First-principles data

We ran r²SCAN on Zn$_{Co}$ in cesium cobalt selenide CsCo$_2$Se$_2$ (I4/mmm, #139) (doped with 25% zinc) and found that its lattice constant a is 3.982 Å, its lattice constant c is 15.20 Å and its mean distance from the doped site to its 4 nearest neighbours is 2.501 Å. We ran r2SCAN+D3(BJ) on Zn$_{Ga}$ (site 1 of 6) in ordered GaTe$_{0.5}$S$_{0.5}$ (Cm, #8) (on 1 of 18 sublattice sites) and found that its lattice constant a is 16.34 Å, its lattice constant b is 3.872 Å, its lattice constant c is 10.46 Å and its change in volume per atom is -1.038 %.